DFT results

Q: What does r2SCAN give for Y6PtZn5 in Cmmm?
A: The CIELAB lightness is 75, the color coordinate a* is -1, the b* coordinate in CIELAB colour space is 3 and the C* is 3.

Q: What does r2SCAN give for Mg2Pd3In in P-3m1?
A: The occupation n_4d per Pd atom is 9.5, the Pd 4d-band center vs. EF (occupied states) is -3.22 eV, the occupation n_5s per In atom is 1.2, the In 5s-band center vs. EF (occupied states) is -6.40 eV, the occupation n_5p per In atom is 2.6 and the In 5p-band center vs. EF (occupied states) is -3.28 eV.